Computed values

## HfZrSnS₆ [Cm]
r2SCAN+D3(BJ) results
lowest optical phonon at the zone centre (negative if imaginary): 50.58 cm⁻¹